harmonic transition-state theory on rev-vdW-DF2 predicts that the CHC(O)CHC(C)O* + O* → CC(O)CHC(C)O* + OH* step on the (111) surface of Mo (remark: this method missed its lab check on barriers) has a log10 of the forward rate constant in s⁻¹ (200 °C, per site at unit coverages) of 1.8, a log10 of the forward rate constant in s⁻¹ (300 °C, per site at unit coverages) of 3.8, a log10 of the forward rate constant in s⁻¹ (400 °C, per site at unit coverages) of 5.2 and a log10 of the backward rate constant in s⁻¹ (300 °C, per site at unit coverages) of 9.5.

harmonic transition-state theory on optB88-vdW//rev-vdW-DF2 gives CH3CH2CH2CH3* dissociation into CH3CH2CH2CH2* and H* on the Si-terminated C49-TiSi2(021) surface (a < c < b) (remark: the same calculation in rev-vdW-DF2 missed its lab check on barriers) a log10 of the forward rate constant in s⁻¹ (200 °C) of -4.9, a log10 of the forward rate constant in s⁻¹ (300 °C) of -2.1, a log10 of the forward rate constant in s⁻¹ (400 °C) of -0.1, a log10 of the backward rate constant in s⁻¹ (300 °C, per site at unit coverages) of -4.9 and a log10 of the reaction probability per collision from the gas (300 °C) of -13.9.

harmonic transition-state theory on r2SCAN+rVV10//rev-vdW-DF2 gives the reaction Al(EtCp)Cl2* → Al(EtCp)Cl* + Cl* on Al/Co-terminated CoAl(110) (remark: the same calculation in rev-vdW-DF2 missed its lab check on barriers; the slab's lower magnetic state isn't used) a log10 of the forward rate constant in s⁻¹ (200 °C) of 11.6, a log10 of the forward rate constant in s⁻¹ (300 °C) of 11.8, a log10 of the forward rate constant in s⁻¹ (400 °C) of 11.9, a log10 of the backward rate constant in s⁻¹ (300 °C, per site at unit coverages) of 9.8 and a log10 of the reaction probability per collision from the gas (300 °C) of 0.0.

harmonic transition-state theory on RPBE//rev-vdW-DF2 gives the reaction tmm* → CH2C(CH)CH2* + H* on Ru(10-11) (tmm: trimethylenemethane) a log10 of the forward rate constant in s⁻¹ (200 °C) of 9.1, a log10 of the forward rate constant in s⁻¹ (300 °C) of 9.8, a log10 of the forward rate constant in s⁻¹ (400 °C) of 10.3 and a log10 of the backward rate constant in s⁻¹ (300 °C, per site at unit coverages) of 8.3.

harmonic transition-state theory on RPBE//rev-vdW-DF2 gives ring cleavage of cyclo[CCCHCHCHCHCHCH](a) to give CHCHCHCHCCCHCH(a) on IrSi (Si-terminated (011) surface, cell edges b < a < c) a log10 of the forward rate constant in s⁻¹ (200 °C) of 2.8, a log10 of the forward rate constant in s⁻¹ (300 °C) of 4.7, a log10 of the forward rate constant in s⁻¹ (400 °C) of 6.1 and a log10 of the backward rate constant in s⁻¹ (300 °C) of -0.9.

harmonic transition-state theory on r2SCAN+rVV10//rev-vdW-DF2 predicts that the reaction star-C4* → CCC* + C* on Si-terminated NbSi2(10-12) (star-C4: three bare carbon atoms around a fourth) (remark: the same calculation in rev-vdW-DF2 missed its lab check on barriers; the surface itself rearranges) has a log10 of the forward rate constant in s⁻¹ (200 °C) of 3.3, a log10 of the forward rate constant in s⁻¹ (300 °C) of 5.0 and a log10 of the forward rate constant in s⁻¹ (400 °C) of 6.3.

harmonic transition-state theory on rev-vdW-DF2 predicts that CH2N* → CH2* + N* on W(110) (remark: this method missed its lab check on barriers) has a log10 of the forward rate constant in s⁻¹ (200 °C) of 4.5, a log10 of the forward rate constant in s⁻¹ (300 °C) of 6.0, a log10 of the forward rate constant in s⁻¹ (400 °C) of 7.1 and a log10 of the backward rate constant in s⁻¹ (300 °C, per site at unit coverages) of -2.0.

harmonic transition-state theory on r2SCAN+rVV10//rev-vdW-DF2 predicts that CH3NH* dissociation to CH3* + NH* on Si-terminated WSi2(112) (tetragonal phase) (remark: the same calculation in rev-vdW-DF2 missed its lab check on barriers; the surface itself rearranges) has a log10 of the forward rate constant in s⁻¹ (200 °C) of -13.0, a log10 of the forward rate constant in s⁻¹ (300 °C) of -8.5, a log10 of the forward rate constant in s⁻¹ (400 °C) of -5.4 and a log10 of the backward rate constant in s⁻¹ (300 °C, per site at unit coverages) of -15.9.

harmonic transition-state theory on r2SCAN+rVV10//rev-vdW-DF2 predicts that the reaction CH3CH* → CH3C* + H* on Ni-terminated δ-Ni2Si(100) (axes b < a < c) (remark: the same calculation in rev-vdW-DF2 missed its lab check on barriers) has a log10 of the forward rate constant in s⁻¹ (200 °C) of 6.7, a log10 of the forward rate constant in s⁻¹ (300 °C) of 7.8, a log10 of the forward rate constant in s⁻¹ (400 °C) of 8.6 and a log10 of the backward rate constant in s⁻¹ (300 °C, per site at unit coverages) of 7.1.

harmonic transition-state theory on r2SCAN+rVV10//rev-vdW-DF2 gives the reaction Al(C2H5)Br* → Al(C2H5)* + Br* on Al-terminated Al3Ti(110) (remark: the same calculation in rev-vdW-DF2 missed its lab check on barriers) a log10 of the forward rate constant in s⁻¹ (200 °C) of 10.6, a log10 of the forward rate constant in s⁻¹ (300 °C) of 11.0, a log10 of the forward rate constant in s⁻¹ (400 °C) of 11.2 and a log10 of the backward rate constant in s⁻¹ (300 °C, per site at unit coverages) of 12.3.

harmonic transition-state theory on r2SCAN+rVV10//rev-vdW-DF2 gives the reaction Co(iPr-dad)2* → Co(iPr-dad)* + iPr-dad* on Si-terminated CoSi2(111) (iPr-dad: 1,4-diisopropyl-1,4-diazabutadiene) (remark: the same calculation in rev-vdW-DF2 missed its lab check on barriers; DFT didn't follow the whole path) a log10 of the forward rate constant in s⁻¹ (200 °C) of 10.3, a log10 of the forward rate constant in s⁻¹ (300 °C) of 10.9, a log10 of the forward rate constant in s⁻¹ (400 °C) of 11.3, a log10 of the backward rate constant in s⁻¹ (300 °C, per site at unit coverages) of -19.4 and a log10 of the reaction probability per collision from the gas (300 °C) of 0.0.

harmonic transition-state theory on optB88-vdW//rev-vdW-DF2 gives the reaction Al(C2H5)(dmap)* → Al(dmap)* + C2H5* on Al-terminated θ-CuAl2(001) (dmap: 1-dimethylamino-2-propoxide) (remark: the same calculation in rev-vdW-DF2 missed its lab check on barriers) a log10 of the forward rate constant in s⁻¹ (200 °C) of 6.0, a log10 of the forward rate constant in s⁻¹ (300 °C) of 7.1, a log10 of the forward rate constant in s⁻¹ (400 °C) of 7.8 and a log10 of the backward rate constant in s⁻¹ (300 °C, per site at unit coverages) of 8.9.

harmonic transition-state theory on RPBE//rev-vdW-DF2 predicts that the dissociation step *CHCHO → *HCO + *CH on the (111) facet of Rh has a log10 of the forward rate constant in s⁻¹ (200 °C) of 6.7, a log10 of the forward rate constant in s⁻¹ (300 °C) of 7.7, a log10 of the forward rate constant in s⁻¹ (400 °C) of 8.5 and a log10 of the backward rate constant in s⁻¹ (300 °C, per site at unit coverages) of 4.9.

harmonic transition-state theory on rev-vdW-DF2 predicts that SiF3N(CH3)2* decomposition to N(CH3)2* + SiF3* on an Si-terminated PtSi(011) slab with axes labelled so that b < a < c (remark: this method missed its lab check on barriers) has a log10 of the forward rate constant in s⁻¹ (200 °C) of 8.9, a log10 of the forward rate constant in s⁻¹ (300 °C) of 9.5, a log10 of the forward rate constant in s⁻¹ (400 °C) of 9.9, a log10 of the backward rate constant in s⁻¹ (300 °C, per site at unit coverages) of 0.4 and a log10 of the reaction probability per collision from the gas (300 °C) of -2.2.

harmonic transition-state theory on r2SCAN+rVV10//rev-vdW-DF2 gives the reaction CH2N* → CH2* + N* on Hf/N-terminated HfN(100) (remark: the same calculation in rev-vdW-DF2 missed its lab check on barriers; the program warned about an electronic state) a log10 of the forward rate constant in s⁻¹ (200 °C) of -4.0, a log10 of the forward rate constant in s⁻¹ (300 °C) of -1.3, a log10 of the forward rate constant in s⁻¹ (400 °C) of 0.6 and a log10 of the backward rate constant in s⁻¹ (300 °C, per site at unit coverages) of 5.5.

harmonic transition-state theory on RPBE//rev-vdW-DF2 predicts that the reaction TaCl* + H* → Ta* + HCl* on N-terminated ε-TaN(10-11) (remark: freeing the products takes more than this barrier; only an estimate, as no saddle converged; a reactant or product has no intact minimum) has a log10 of the forward rate constant in s⁻¹ (200 °C, per site at unit coverages) of -23.0, a log10 of the forward rate constant in s⁻¹ (300 °C, per site at unit coverages) of -16.5 and a log10 of the forward rate constant in s⁻¹ (400 °C, per site at unit coverages) of -11.8.

harmonic transition-state theory on rev-vdW-DF2 gives the bimolecular step Ti(N(CH3)2)2Cl2(ad) + AlH2(ad) → Ti(N(CH3)2)2Cl(ad) + AlH2Cl(ad) on the Al-terminated γ-TiAl(110) slab (remark: this method missed its lab check on barriers) a log10 of the forward rate constant in s⁻¹ (200 °C, per site at unit coverages) of 7.1, a log10 of the forward rate constant in s⁻¹ (300 °C, per site at unit coverages) of 8.1 and a log10 of the forward rate constant in s⁻¹ (400 °C, per site at unit coverages) of 8.8.

harmonic transition-state theory on rev-vdW-DF2 gives SiBr2Cl2* → SiBrCl2* + Br* on the Si-terminated (10-11) surface of hexagonal MoSi2 (remark: this method missed its lab check on barriers; the surface itself rearranges) a log10 of the forward rate constant in s⁻¹ (200 °C) of 6.5, a log10 of the forward rate constant in s⁻¹ (300 °C) of 7.6, a log10 of the forward rate constant in s⁻¹ (400 °C) of 8.3, a log10 of the backward rate constant in s⁻¹ (300 °C, per site at unit coverages) of -0.7 and a log10 of the reaction probability per collision from the gas (300 °C) of -5.4.

harmonic transition-state theory on rev-vdW-DF2 gives O atom transfer from adsorbed HCHO to the Si-terminated Mo3Si(110) surface, leaving CH2* (remark: this method missed its lab check on barriers) a log10 of the forward rate constant in s⁻¹ (200 °C) of 6.7, a log10 of the forward rate constant in s⁻¹ (300 °C) of 7.8, a log10 of the forward rate constant in s⁻¹ (400 °C) of 8.6, a log10 of the backward rate constant in s⁻¹ (300 °C, per site at unit coverages) of 0.4 and a log10 of the reaction probability per collision from the gas (300 °C) of 0.0.

harmonic transition-state theory on r2SCAN+rVV10//rev-vdW-DF2 gives the surface reaction SiClCH3* → SiCH3* + Cl* on the Si-terminated MnP-type RhSi(011) surface (axes b < a < c) (remark: the same calculation in rev-vdW-DF2 missed its lab check on barriers) a log10 of the forward rate constant in s⁻¹ (200 °C) of 10.3, a log10 of the forward rate constant in s⁻¹ (300 °C) of 10.8, a log10 of the forward rate constant in s⁻¹ (400 °C) of 11.1 and a log10 of the backward rate constant in s⁻¹ (300 °C, per site at unit coverages) of 9.9.

harmonic transition-state theory on RPBE//rev-vdW-DF2 gives CH3C(a) → CH3(a) + C(a), IrAl(110), Al/Ir termination a log10 of the forward rate constant in s⁻¹ (200 °C) of -9.1, a log10 of the forward rate constant in s⁻¹ (300 °C) of -5.3, a log10 of the forward rate constant in s⁻¹ (400 °C) of -2.6 and a log10 of the backward rate constant in s⁻¹ (300 °C, per site at unit coverages) of 6.9.

harmonic transition-state theory on RPBE//rev-vdW-DF2 predicts that the reaction Ni(CO)4* → Ni(CO)3* + CO* on Al/Ni-terminated NiAl(110) precovered with 4.3 C2H5 per nm² (supercell area of 0.94 nm²) (remark: the layer rearranges into a higher form than its reference, and a lower one may exist; may be too fast, as any rise to the separated fragments isn't counted; the reactant is unbound in this method, so this means little) has a log10 of the forward rate constant in s⁻¹ (200 °C) of -13.9, a log10 of the forward rate constant in s⁻¹ (300 °C) of -9.7 and a log10 of the forward rate constant in s⁻¹ (400 °C) of -6.7.

harmonic transition-state theory on RPBE//rev-vdW-DF2 predicts that RhCl(PF3)2* + Al* → AlCl* + Rh(PF3)2* on RhAl(110) (mixed Al/Rh termination) has a log10 of the forward rate constant in s⁻¹ (200 °C, per site at unit coverages) of 10.3, a log10 of the forward rate constant in s⁻¹ (300 °C, per site at unit coverages) of 10.7, a log10 of the forward rate constant in s⁻¹ (400 °C, per site at unit coverages) of 11.0 and a log10 of the backward rate constant in s⁻¹ (300 °C, per site at unit coverages) of -7.2.

harmonic transition-state theory on RPBE//rev-vdW-DF2 gives PF2O* → PFO* + F* on Ir(111) a log10 of the forward rate constant in s⁻¹ (200 °C) of -2.9, a log10 of the forward rate constant in s⁻¹ (300 °C) of -0.1, a log10 of the forward rate constant in s⁻¹ (400 °C) of 1.8 and a log10 of the backward rate constant in s⁻¹ (300 °C, per site at unit coverages) of 5.8.